DFT results

Crystal; Symmetry; Case; Method; Coherence fraction κC/κL at 300 K (HSE06 phonon BTE, one element's mass changed) [%]; 4ph share of the total scattering rate of heat-carrying phonons at 300 K (HSE06 phonon BTE, mass substitution on one element) [%]; 50% heat accumulation mean free path Λ50 at 300 K from the Boltzmann transport equation (HSE06, mass substitution on one element) [nm]; κL along a at 300 K (HSE06 BTE, one element's mass changed) [W m⁻¹ K⁻¹]; κL along b at 300 K (BTE, HSE06, one element's mass modified) [W m⁻¹ K⁻¹]; κph parallel to c at 300 K from the Peierls–Boltzmann equation at the HSE06 level, with one element assigned a different mass [W m⁻¹ K⁻¹]
zinc-blende BeS; -; temperature: 300, mass of: S, mass: 79.0; Boltzmann equation in the hybrid HSE06, with S's mass set to 79; 0.21; 11.7; 198.9; 178.72; 178.72; 178.72
YCuO2; Pnnm; temperature: 300, mass of: Cu, mass: 8.0; Boltzmann equation in the hybrid HSE06, with Cu's mass set to 8; 3.85; 10.3; 12.6; 4.64; 5.49; 7.55
delafossite CuCoO2; R-3m; temperature: 300, grain: 20, mass of: Co, mass: 27.0; Boltzmann equation in the hybrid HSE06, with Co's mass set to 27; 0.09; 10.6; 134.6; 138.25; 138.25; 109.94
schiavinatoite (NbBO4); -; temperature: 300, mass of: B, mass: 28.1; Boltzmann equation in the hybrid HSE06, with B's mass set to 28.1; 1.17; 2.2; 81.6; 33.95; 33.95; 48.10
chalcopyrite ZnGeAs2; I-42d; temperature: 300, mass of: Zn, mass: 24.3; Boltzmann equation in the hybrid HSE06, with Zn's mass set to 24.3; 0.55; 9.0; 334.8; 29.15; 29.15; 31.46
Li6TaSe4Br3; R3; temperature: 300, mass of: Ta, mass: 31.0; Boltzmann equation in the hybrid HSE06, with Ta's mass set to 31; 5.08; 23.8; 59.0; 2.86; 2.86; 2.76